compound  space group  case  theory  remark  result
free-standing (100) film of 8 cation layers cut from body-centred tetragonal (P42/mnm) AlN  -  indices in the a, b, c = 5.3, 5.3, 3.1 Å setting, adsorbate-free  LDA on r2SCAN+rVV10 geometries  not checked against measurements  surface energy (mean of both faces) 1.78 J/m2; energy relative to the bulk wurtzite (P63mc) phase 307.9 meV per cation; energy of the crystal that it was cut from relative to the bulk wurtzite (P63mc) phase 81.2 meV per cation; magnitude of the difference between its faces' vacuum levels 0.00 eV
beta-Si3N4  P6_3/m  Cr_i defect, Δμ_i = 0 for all elements, relative to the elemental phases  r2SCAN with HSE06 band edges  a lower state may be missing; not checked against measurements  formation energy with Fermi level in mid gap 3.15 eV; most stable charge with Fermi level in mid gap 1 e
HfO2/SiO2 on Si(001) (model 2)  -  mean line of the regular Hf atoms inside the amorphous HfO2 in a stack  HSE06 ΔSCF  one small model of the interface  difference of the Hf 4f binding energy from that of gaseous HfF4 (the solid's counted from the valence band maximum of Si, and the gas's from the vacuum level) -8.55 eV
Al(CH3CH(CH2)CH3)2* + RhCl(PF3)2* → Al(CH3CH(CH2)CH3)2Cl* + Rh(PF3)2* on the Al/Rh-terminated RhAl(110) surface  -  -  rev-vdW-DF2  this method puts whole depositions too far uphill; an adsorbate has partly split  reaction energy (each species adsorbed separately) -0.82 eV
amorphous In-Ga-Zn oxide (In:Ga:Zn = 5:1:3)  -  O atom (neighbours Zn at 1.87 Å (which has 3 O), Zn at 2.01 Å (4 O), In at 2.16 Å (5 O), In at 2.34 Å (6 O); 3.56 Å from the defect) at an O vacancy (charge +1; the missing O was bonded to 2 In, 1 Ga and 1 Zn; nearest metals Ga at 1.8 Å, Zn at 2.0 Å, In at 2.5 Å, In at 3.0 Å and Ga at 3.5 Å)  HSE06 on r2SCAN geometries  not checked against measurements; a learned potential made the glass; this form is never the stable one in HSE06  isotropic ¹⁷O hyperfine coupling -21.6 MHz; principal ¹⁷O hyperfine value (smallest in size) -10.6 MHz; principal ¹⁷O hyperfine value (middle in size) -10.7 MHz; principal ¹⁷O hyperfine value (largest in size) -43.5 MHz
isolated slab with 2 metal-atom layers built from bulk ferroelectric Pca21 Hf0.5Zr0.5O2 in the (100) orientation  -  c-axis polarization, alternating hafnium and zirconium planes, H2O uptake of 2 per 26 Å² per side  r2SCAN+rVV10  this method missed its lab check; rough, as the bare film leaves this phase  energy change from the bare film (per H2O taken up, negative if favorable) -1.367 eV
ZrAl3  I4/mmm  N_i defect, D0₂₃ structure  RPBE + defect scattering theory  not checked against measurements; another form has nearly the same energy  residual resistivity in the dilute limit (averaged over directions) 22.5 μΩ cm per at.%
a-InGaZnO4 (low density, 5.53 g/cc)  -  In atom (neighbours O at 2.06, 2.10 and 2.16 Å; nearest metal In at 3.28 Å; 2.38 Å from the defect) with the most spin in its sphere at an O vacancy (charge +1; the missing O was bonded to 3 In and 1 Ga; nearest metals Ga at 2.2 Å, In at 2.3 Å, In at 2.4 Å, In at 2.8 Å and In at 3.0 Å)  HSE06 on r2SCAN geometries  a learned potential made the glass; this form is never the stable one in HSE06  net s spin on the atom (in its PAW sphere) 0.194 electrons; net p spin on the atom (in its PAW sphere) 0.103 electrons; net d spin on the atom (in its PAW sphere) -0.002 electrons
amorphous In-Ga-Zn-O (In:Ga:Zn = 2:1:2)  -  Ga atom (neighbours O at 1.80, 1.83 and 1.84 Å; nearest metal Zn at 3.08 Å; 1.89 Å from the defect) at an O vacancy (charge +1; the missing O was bonded to 2 Ga and 1 Zn; nearest metals Ga at 1.6 Å, Ga at 1.9 Å, Zn at 2.1 Å, Zn at 3.0 Å and In at 3.2 Å)  r2SCAN  not checked against measurements; a learned potential made the glass; this method's Ga and In couplings were 30 to 70% too small in two measured radicals; the isotropic part lacks core polarization; this form is never the stable one in HSE06  isotropic ⁶⁹Ga hyperfine coupling 313 MHz; principal ⁶⁹Ga hyperfine value (smallest in size) 281 MHz; principal ⁶⁹Ga hyperfine value (middle in size) 285 MHz; principal ⁶⁹Ga hyperfine value (largest in size) 374 MHz
O2 adsorbed on Si-terminated HfSi(210) (axes b < c < a)  -  -  detailed balance with unit sticking on RPBE//rev-vdW-DF2  the same calculation in rev-vdW-DF2 missed its lab check on binding energies; some starts fell apart, so it may be short-lived  log10 of the desorption rate constant in s⁻¹ (200 °C) -5.3; log10 of the desorption rate constant in s⁻¹ (300 °C) -1.6; log10 of the desorption rate constant in s⁻¹ (400 °C) 1.0
Ru(0001) with a 0.25 ML p(2×2) O overlayer in hcp hollow sites  -  reaction HfCl4 → HfCl3* + Cl* (dissociative adsorption), surface cell area 1.01 nm²  transition-state theory on RPBE//r2SCAN+rVV10  r2SCAN+rVV10 missed its lab check on barriers  log10 of the rate constant of crossing the barrier in s⁻¹ (from the adsorbed state, 100 °C) 9.0; log10 of the rate constant of crossing the barrier in s⁻¹ (from the adsorbed state, 200 °C) 9.7; log10 of the rate constant of crossing the barrier in s⁻¹ (from the adsorbed state, 300 °C) 10.2; log10 of the rate constant of crossing the barrier in s⁻¹ (from the adsorbed state, 400 °C) 10.6
α-cristobalite SiO2(101) with 4.9 single silanols per nm²  -  surface O atom (bonded to Si, and to Si of the adsorbate; 0.1 Å above the adsorbate-free surface's top heavy atom) beside the adsorbed product of the step O-Si(SiCl3)Cl2* + H → O-Si(SiCl3)Cl* + HCl (earlier: Si2Cl6 binds at O-H and loses Cl as HCl; SiCl3 = trichlorosilyl), coverage 0.61 per nm²  PBEsol ΔSCF on r2SCAN+rVV10 geometries  its lab check passed, but had no case like this; the product may have lower forms  core-level O 1s binding energy (from the vacuum level of the adsorbate-free surface, calibrated to one measured line) 537.93 eV; core-level O 1s binding-energy shift (relative to the substrate's own line) -0.02 eV
perovskite-phase KTaO3  -  stress-free, space group Pm-3m, pseudocubic axes a ≤ b ≤ c  LDA  this method missed its lab check  lattice constant a 3.957 Å; lattice constant b 3.957 Å; lattice constant c 3.957 Å; volume per formula unit 61.97 Å³
amorphous ternary oxide containing indium and zinc in a mole ratio of 2 to 1  -  O atom (bonded to 3 In and 1 Zn at 1.91 to 2.21 Å), defect-free, melt-quenched sample 2  r2SCAN with semicore states  such values missed their lab check; a learned potential made the glass  quadrupole coupling C_Q of ¹⁷O 3.31 MHz
the reaction Ir(Me-amd)(CO)2* → Ir(CO)2* + Me-amd* on Al/Ir-terminated IrAl(110)  -  Me-amd: N,N'-dimethylacetamidinate  rev-vdW-DF2  -  Ir-N distance in the transition state (breaking bond) 2.62 Å; magnitude of the transition state's imaginary frequency (rigid slab) 81 cm-1; net Bader charge on the adsorbate in the transition state -1.17 e; zero-point correction to the forward barrier -0.01 eV
clean (111) surface of copper  -  reaction HfCp(NMe2)3 → C11H22HfN3* + H* (by C-H scission; HfCp(NMe2)3 = (cyclopentadienyl)tris(dimethylamido)hafnium) at a full inhibitor layer of pivalic acid (bound by tBuCOOH → C5H9O2* + ½ H2; 3.4 per nm²), 1.48 nm² supercell, gas pressure 10 Pa  transition-state theory on optB88-vdW//r2SCAN+rVV10  not checked against measurements; a product has no bond to the surface, and might desorb; an unconfirmed saddle; assumes that the H is carried off; the inhibitors move aside, over an unknown barrier; with estimated vibrations  log10 of the net rate per site in s⁻¹, ignoring competing reactions (150 °C) -11.5; log10 of the net rate per site in s⁻¹, ignoring competing reactions (250 °C) -9.8; log10 of the net rate per site in s⁻¹, ignoring competing reactions (350 °C) -8.6
the gas-phase reaction TaCl4(NEt2) → TaHCl4 + EtN=CHMe  -  -  ωB97M-V//PBE0-D3(BJ)  not checked against measurements; the saddle lies below the separated products  activation enthalpy at 298 K (one step) 171.8 kJ/mol; Gibbs energy of activation at 298 K and 1 bar (one step) 173 kJ/mol; Gibbs energy of activation at 500 K and 1 bar (one step) 174 kJ/mol; Gibbs energy of activation at 700 K and 1 bar (one step) 174 kJ/mol
Sc3P  Pnma  -  RPBE//rev-vdW-DF2  not checked against measurements  harmonic free energy of formation at 200 °C (from solid Sc and black phosphorus) -0.793 eV/atom; harmonic free energy of formation at 300 °C (from solid Sc and black phosphorus) -0.790 eV/atom; harmonic free energy of formation at 400 °C (from solid Sc and black phosphorus) -0.788 eV/atom
dissociative attachment process e + FeCl2 → Cl + FeCl⁻ in the gas phase  -  -  CCSD(T)//ωB97X-D3(BJ)  not checked against measurements  thermochemical threshold energy at 0 K 3.05 eV
Y adatom on Al/Y-terminated D019 Al3Y(0001)  -  bulk-truncated surface  RPBE + transition-state theory with r2SCAN vibrations  the same calculation in r2SCAN missed its lab check on pure metals' adatoms; this ideal face wouldn't be stable in equilibrium  log10 of the defect's own diffusion coefficient in cm²/s at 300 °C -15.7; log10 of the surface mass-transport diffusivity δD in cm³/s at 100 °C (stoichiometric crystal) -37.1; log10 of the surface mass-transport diffusivity δD in cm³/s at 300 °C (stoichiometric crystal) -27.1; log10 of the surface mass-transport diffusivity δD in cm³/s at 400 °C (stoichiometric crystal) -24.3
gas-phase reaction GaMe2(acac) → GaMe(acac) + Me  -  acac: acetylacetonato  CCSD(T)//PBE0-D3(BJ)  not checked against measurements  bond dissociation enthalpy at 298 K 334.1 kJ/mol
PH3 on an initially clean (110) surface of GaAs  -  undissociated, 0.74 molecules/nm²  r2SCAN+rVV10  -  net Bader charge on the adsorbate 0.14 e; vacuum level shift on adsorption -0.56 eV
H-passivated Si(100)-2×1 with each dimer atom bonded to one H  -  reaction Si-H* + MoO2Cl2 → Si-Cl* + MoHO2Cl at a full inhibitor layer of butylphosphonic acid (bound by BuPO3H2 + H* → PC4H10O3* + H2; 5.1 per nm²), 1.18 nm² surface unit cell  r2SCAN+rVV10  not checked against measurements; a higher saddle may lie on the way; from a constrained structure, not a true saddle; the true top may be higher  transition-state energy (relative to the separated reactants) 2.11 eV; activation barrier (from the adsorbed state) 2.46 eV; shift of the transition-state energy by the inhibitor (inhibited less uninhibited surface, each at its best site) 1.54 eV
gas-phase reaction Ir(tfac)3 → Ir(tfac)2 + tfac  -  tfac: trifluoroacetylacetonato  ωB97M(2)//PBE0-D3(BJ)  not checked against measurements  bond dissociation enthalpy at 298 K 342.5 kJ/mol
gaseous TiCl(NEtMe)  -  name: chloro(ethylmethylamido)titanium  ωB97M-V//ωB97X-D3(BJ)  not checked against measurements  adiabatic electron affinity (the anion is rearranged) 0.74 eV
monoclinic HfO2  P2_1/c  Fe_Hf defect, charge -1, spin 5/2, about C1 symmetry, nucleus: O with 3 Hf at 2.11 to 2.19 Å and 1 Fe at 2.30 Å, 2.3 Å from the atom with the most spin  PBEsol on HSE06 geometries  -  isotropic ¹⁷O hyperfine coupling a -7.20 MHz; axial ¹⁷O hyperfine coupling b (A∥ = a + 2b) -1.93 MHz; quadrupole coupling eQVzz/h of ¹⁷O -1.21 MHz; net spin on the atom (in its Voronoi cell) 0.057 electrons
V_O with 2 N substituted for 2 adjacent O near the amorphous SiO2/amorphous InGaZnO4 interface (model 2)  -  6.6 Å deep in a-InGaZnO4, measured from interface 1  HISS  one site in one model; the glass itself may hold the carrier; the defect moves or rebonds away from this site; includes a wider rearrangement of the stack; an unsure charge correction; the same calculation in HSE06 missed its lab check  transition level above valence band of amorphous InGaZnO4 (+4/+2) 2.56 eV
gas-phase dissociative ionization e⁻ + Zr(SiMe3)Cl3 → Zr(SiMe3)Cl2 + Cl⁺ + 2 e⁻  -  -  B2GP-PLYP-D3(BJ)//ωB97X-D3(BJ)  not checked against measurements  thermochemical threshold energy at 0 K 18.22 eV
gas-phase dissociation SiF3(NEtMe) → SiF3 + NEtMe  -  -  CCSD(T)//ωB97X-D3(BJ)  not checked against measurements  bond dissociation energy at 0 K 4.59 eV
amorphous In-Ga-Zn oxide (In:Ga:Zn = 1:1:2)  -  Zn atom (neighbours O at 1.91, 1.96 and 1.99 Å; H at 1.69 Å; nearest metal Zn at 2.87 Å; 1.69 Å from the defect) at interstitial H (charge -1; as H on metal; nearest metals Zn at 1.7 Å, Zn at 1.7 Å, Zn at 2.7 Å, In at 2.9 Å and Zn at 3.0 Å)  HSE06 ΔSCF on r2SCAN geometries  not checked against measurements; a learned potential made the glass; usually not the lowest form at this charge; without the cell's charged background, about 0.2 eV higher per unit of positive charge  core-level Zn 2p binding-energy shift (relative to its element's mean in the defect-free film) -0.10 eV
pre-reaction adduct in the vapor-phase ligand substitution WCl5 + SiH3N(CH3)2 → W(N(CH3)2)Cl4 + SiH3Cl  -  spin doublet  ωB97X-D3(BJ)  -  W-Cl distance (bond that the reaction breaks) 2.29 Å; W-Cl Mayer bond order (bond that the reaction breaks) 1.08; Si-N distance (bond that the reaction breaks) 1.81 Å; Si-N Mayer bond order (bond that the reaction breaks) 0.86; W-N distance (bond that the reaction forms) 2.33 Å; W-N Mayer bond order (bond that the reaction forms) 0.41
bare Pnma-NiSi(010) (shortest cell edge along b)  -  surface Si atom (bonded to 4 Ni and Si, and to S of the adsorbate; 0.1 Å above the adsorbate-free surface's top heavy atom) beside reacted SOCl2 (split into OS (on Ni and Si) and 2 × Cl (on Si)), 0.89 nm⁻² coverage  RPBE ΔSCF on r2SCAN+rVV10 geometries  its lab check passed, but had no case like this; the thin slab distorts; the surface is metastable, as it has a lower form; other products may be lower  core-level Si 2p3/2 binding energy (from the Fermi level, calibrated to one measured line) 99.52 eV; core-level Si 2p3/2 binding-energy shift (relative to the substrate's own line) -0.15 eV